Computed values

surface of dried amorphous SiO2, with exposed Si atoms under strain and 1.4 free OH per square nanometre, O atom (bonded to C and Si, and to Si of the surface) of intact adsorbed SiMe3(OEt), surface coverage 0.69 nm⁻² by r²SCAN ΔSCF on r²SCAN+rVV10 geometries (remark: its lab check passed, but had no case like this; one small patch, and a learned potential made the glass; the surface is metastable, as it has a lower form) -> core-level O 1s binding energy (from the vacuum level of the adsorbate-free surface, calibrated to one measured line) 539.59 eV, core-level O 1s binding-energy shift (relative to the substrate's own line) 1.42 eV, initial-state part of the O 1s shift (relative to the substrate's own line) 1.79 eV, final-state (screening) part of the O 1s shift (relative to the substrate's own line) -0.37 eV
clean (0001)-oriented α-Al2O3 surface, surface O atom (bonded to 3 Al, and to Al of the adsorbate; 0.2 Å below the adsorbate-free surface's top heavy atom; one of 3 alike) beside intact adsorbed AlMe3, surface coverage 0.73 nm⁻² by r²SCAN ΔSCF on r²SCAN+rVV10 geometries (remark: its lab check passed, but had no case like this; at best metastable, as a reacted form is lower) -> core-level O 1s binding energy (from the vacuum level of the adsorbate-free surface, calibrated to one measured line) 536.25 eV, core-level O 1s binding-energy shift (relative to the substrate's own line) 0.91 eV, initial-state part of the O 1s shift (relative to the substrate's own line) 0.62 eV, final-state (screening) part of the O 1s shift (relative to the substrate's own line) 0.29 eV
hydroxylated monoclinic HfO2(-111), with 2.3 terminal OH and 2.3 bridging OH per nm², O atom (bonded to C, and to Hf of the surface; O-C 1.18 Å, O-surface Hf 2.43 Å) of intact adsorbed CoCp(CO)2, coverage 0.76 per nm² by PBEsol ΔSCF on r²SCAN+rVV10 geometries (remark: its lab check passed, but had no case like this; a bond of the surface opens; less sure, as electrons probably drifted into a level that the hole pulls down) -> core-level O 1s binding energy (from the vacuum level of the adsorbate-free surface, calibrated to one measured line) 538.10 eV, core-level O 1s binding-energy shift (relative to the substrate's own line) 2.75 eV